First-principles data

r2SCAN meta-GGA predicts that In on the Ag site (10-fold site) in SrAg8Ga4 (space group P-1, no. 2) (1 out of 16) has a cell length a of 5.336 Å, a b of 7.210 Å, a unit cell dimension c of 7.210 Å, a mean distance between the dopant and its 10 nearest neighbours of 2.922 Å and a volumetric strain based on volume per atom of 1.471 %.

r2SCAN+D3(BJ) predicts that Cd on the Sb site in Sb2STe2 (space group R-3m, no. 166) (1 out of 14) has a ΔE_sub of -0.29 eV.

RS-DDH gives MgB2F8 (space group C2/m, no. 12) a calculated widest band gap in the vicinity of the Fermi level of 14.79 eV and a calculated HOMO-LUMO gap of 14.79 eV.

r2SCAN meta-GGA gives WRhPt (space group Imm2, no. 44) an average volume per atom of 14.7 Å³/atom.